First-principles data

a single Ru adatom on Cu(111) with Co in a quarter of its top layer was studied in transition-state theory on RPBE with PBEsol's prefactor (remark: not checked against measurements; the added element's arrangement is assumed; the prefactor is assumed, and may be tenfold off), where its site-exchange rate per path with a top-layer atom, 25 °C equals 1.4e-05 s⁻¹, its site-exchange rate per path with a top-layer atom, 100 °C equals 0.036 s⁻¹, its site-exchange rate per path with a top-layer atom, 250 °C equals 290 s⁻¹ and its site-exchange rate per path with a top-layer atom, 400 °C equals 42000 s⁻¹. Within transition-state theory on RPBE with r²SCAN+rVV10's prefactor, a single Ru adatom on Ta(110) with Pd in a quarter of its top layer (remark: not checked against measurements; the added element's arrangement is assumed; the prefactor is assumed, and may be tenfold off) is found to have a site-exchange rate per path with a top-layer atom, 25 °C of 1.9e-05 s⁻¹, a site-exchange rate per path with a top-layer atom, 100 °C of 0.051 s⁻¹, a site-exchange rate per path with a top-layer atom, 250 °C of 420 s⁻¹ and a site-exchange rate per path with a top-layer atom, 400 °C of 63000 s⁻¹. Within transition-state theory on RPBE with r²SCAN+rVV10's prefactor, an isolated Ru adatom on one Au layer pseudomorphic with W(110) (remark: not checked against measurements; the added element's arrangement is assumed; the prefactor is assumed, and may be tenfold off) is found to have a site-exchange rate per path with a top-layer atom, 25 °C of 2.2e+07 s⁻¹, a site-exchange rate per path with a top-layer atom, 100 °C of 2.3e+08 s⁻¹, a site-exchange rate per path with a top-layer atom, 250 °C of 3.3e+09 s⁻¹ and a site-exchange rate per path with a top-layer atom, 400 °C of 1.4e+10 s⁻¹. a single Ir adatom on Ir(111) with 25% of the surface-layer atoms replaced by Ga was studied in transition-state theory on RPBE with r²SCAN+rVV10's prefactor (remark: not checked against measurements; the added element's arrangement is assumed; the prefactor is assumed, and may be tenfold off), where its site-exchange rate per path with a top-layer atom, 25 °C equals 450 s⁻¹, its site-exchange rate per path with a top-layer atom, 100 °C equals 43000 s⁻¹, its site-exchange rate per path with a top-layer atom, 250 °C equals 7.6e+06 s⁻¹ and its site-exchange rate per path with a top-layer atom, 400 °C equals 1.4e+08 s⁻¹. a single tungsten atom on the (101̄0) face of ruthenium was studied in transition-state theory on PBEsol (remark: the same calculation in r2SCAN+rVV10 missed its lab check on barriers; the prefactor is assumed, and may be tenfold off), where its site-exchange rate per path with a top-layer atom, 25 °C equals 5e-17 s⁻¹, its site-exchange rate per path with a top-layer atom, 100 °C equals 3e-11 s⁻¹, its site-exchange rate per path with a top-layer atom, 250 °C equals 0.00012 s⁻¹ and its site-exchange rate per path with a top-layer atom, 400 °C equals 0.54 s⁻¹. Within transition-state theory on PBEsol with r²SCAN+rVV10's prefactor, a single Cu adatom on Mo(110) with Pt in a quarter of its top layer (remark: not checked against measurements; the added element's arrangement is assumed; the prefactor is assumed, and may be tenfold off) is found to have a site-exchange rate per path with a top-layer atom, 25 °C of 0.0046 s⁻¹, a site-exchange rate per path with a top-layer atom, 100 °C of 4.2 s⁻¹, a site-exchange rate per path with a top-layer atom, 250 °C of 10000 s⁻¹ and a site-exchange rate per path with a top-layer atom, 400 °C of 770000 s⁻¹. Within transition-state theory on RPBE with PBEsol's prefactor, a single copper atom on the (110) face of palladium (remark: the same calculation in r2SCAN+rVV10 missed its lab check on barriers; the slab's magnetism may be an artefact; the prefactor is assumed, and may be tenfold off) is found to have a site-exchange rate per path with a top-layer atom, 25 °C of 31000 s⁻¹, a site-exchange rate per path with a top-layer atom, 100 °C of 1.2e+06 s⁻¹, a site-exchange rate per path with a top-layer atom, 250 °C of 7.9e+07 s⁻¹ and a site-exchange rate per path with a top-layer atom, 400 °C of 8.1e+08 s⁻¹. a single Mo adatom on Co(0001) with Zn in a quarter of its top layer was studied in transition-state theory on r²SCAN+rVV10 with RPBE's prefactor (remark: not checked against measurements; the added element's arrangement is assumed; the prefactor is assumed, and may be tenfold off), where its site-exchange rate per path with a top-layer atom, 25 °C equals 3.7e-08 s⁻¹, its site-exchange rate per path with a top-layer atom, 100 °C equals 0.00049 s⁻¹, its site-exchange rate per path with a top-layer atom, 250 °C equals 25 s⁻¹ and its site-exchange rate per path with a top-layer atom, 400 °C equals 9900 s⁻¹. Within transition-state theory on r²SCAN+rVV10, a single molybdenum atom on the (100) face of aluminum (remark: this method missed its lab check on barriers; the adatom is metastable, as it's lower once it enters or rearranges the surface; functionals disagree on its spin; the prefactor is assumed, and may be tenfold off; only a scale, as the barrier is under 3 kT) is found to have a site-exchange rate per path with a top-layer atom, 400 °C of 7.2e+11 s⁻¹. a single molybdenum atom on the (0001) face of zirconium was studied in transition-state theory on r²SCAN+rVV10 with PBEsol's prefactor (remark: this method missed its lab check on barriers; functionals disagree on its spin; the slab's magnetism may be an artefact; the prefactor is assumed, and may be tenfold off), where its site-exchange rate per path with a top-layer atom, 25 °C equals 35000 s⁻¹, its site-exchange rate per path with a top-layer atom, 100 °C equals 1.3e+06 s⁻¹, its site-exchange rate per path with a top-layer atom, 250 °C equals 7.9e+07 s⁻¹ and its site-exchange rate per path with a top-layer atom, 400 °C equals 7.7e+08 s⁻¹. Within transition-state theory on r²SCAN+rVV10, a lone silver adatom on Ag(100) (remark: this method missed its lab check on barriers; the prefactor is assumed, and may be tenfold off) is found to have a site-exchange rate per path with a top-layer atom, 25 °C of 3.4 s⁻¹, a site-exchange rate per path with a top-layer atom, 100 °C of 840 s⁻¹, a site-exchange rate per path with a top-layer atom, 250 °C of 440000 s⁻¹ and a site-exchange rate per path with a top-layer atom, 400 °C of 1.4e+07 s⁻¹. a lone nickel adatom on Ni(110) was studied in transition-state theory on RPBE (remark: the same calculation in r2SCAN+rVV10 missed its lab check on barriers; the prefactor is assumed, and may be tenfold off), where its site-exchange rate per path with a top-layer atom, 25 °C equals 42000 s⁻¹, its site-exchange rate per path with a top-layer atom, 100 °C equals 1.5e+06 s⁻¹, its site-exchange rate per path with a top-layer atom, 250 °C equals 8.3e+07 s⁻¹ and its site-exchange rate per path with a top-layer atom, 400 °C equals 7.8e+08 s⁻¹. a single Rh adatom on Rh(111) with 25% of the surface-layer atoms replaced by Pb was studied in transition-state theory on r²SCAN+rVV10 with PBEsol's prefactor (remark: not checked against measurements; the slab's magnetism may be an artefact; the added element's arrangement is assumed; the prefactor is assumed, and may be tenfold off), where its site-exchange rate per path with a top-layer atom, 25 °C equals 8.6e-06 s⁻¹, its site-exchange rate per path with a top-layer atom, 100 °C equals 0.023 s⁻¹, its site-exchange rate per path with a top-layer atom, 250 °C equals 180 s⁻¹ and its site-exchange rate per path with a top-layer atom, 400 °C equals 26000 s⁻¹. a single ruthenium atom on the (100) face of gold was studied in transition-state theory on PBEsol with r²SCAN+rVV10's prefactor (remark: the same calculation in r2SCAN+rVV10 missed its lab check on barriers; the adatom is metastable, as it's lower once it enters or rearranges the surface; the prefactor is assumed, and may be tenfold off), where its site-exchange rate per path with a top-layer atom, 25 °C equals 1.1e+08 s⁻¹, its site-exchange rate per path with a top-layer atom, 100 °C equals 9.4e+08 s⁻¹, its site-exchange rate per path with a top-layer atom, 250 °C equals 1.1e+10 s⁻¹ and its site-exchange rate per path with a top-layer atom, 400 °C equals 4.2e+10 s⁻¹.